Calculated properties

* Ba-doped polar orthorhombic HfO2 (Pca2₁) with Ba on 3.12% of cation sites and charge-compensating vacancies on 1.56% of O sites, (001) film, -2% biaxial strain, Hf31BaO63 SQS cell, homogeneous polarization switching via Pbcm with O crossing the cation planes: HSE06 on r2SCAN+rVV10 geometries (remark: not checked against measurements) switching barrier Eb 154.3 meV per formula unit
* W replacing Ga near the interface of an amorphous Al2O3 layer on amorphous InGa3Zn2O8, 0.6 Å into the a-InGa3Zn2O8 from interface 1: HISS (remark: one site in one model; shallow levels aren't counted; includes a wider rearrangement of the stack) only stable charge state within the gap of amorphous InGa3Zn2O8 3 e
* the reaction Ni(CH3N(CH2)CH2CH2N(CH3)CH3)Cl2* → NiCl2* + CH3N(CH2)CH2CH2N(CH3)CH3* on Al/Ni-terminated NiAl(110): harmonic transition-state theory on optB88-vdW//rev-vdW-DF2 (remark: the same calculation in rev-vdW-DF2 missed its lab check on barriers; the barrier may be far too high, as the path may not begin at the reactant's lowest pose) log10 of the forward rate coefficient in s⁻¹ at 200 °C 5.5, log10 of the forward rate coefficient in s⁻¹ at 300 °C 6.6, log10 of the forward rate coefficient in s⁻¹ at 400 °C 7.4, log10 of the reverse rate coefficient in s⁻¹ per surface site at 300 °C, for unit coverages of the reacting species 5.1
* amorphous SiO2 with 4.1 OH per nm², bis(cyclopentadienyl)dimethylhafnium adsorbed on a full inhibitor layer of trimethoxy(propyl)silane (bound by Si(nPr)(OMe)3 + H* → SiC5H13O2* + CH4O; 2.8 per nm²), 1.45 nm² cell: transition-state theory on rev-vdW-DF2//r2SCAN+rVV10 (remark: not checked against measurements; one patch of a glass that a learned potential made; the slab has a lower form; with estimated vibrations) log10 of the molecular desorption rate constant in s⁻¹ at 150 °C 12.4